DFT results

Compound & Symmetry & System & Functional & Average bond length from Cd to its 6 closest atoms [Å] \\
\hline
Cd2Pb2SSeTe2 & No. 1 & 2 + 2 superlattice & DFT-PBE & 3.088 \\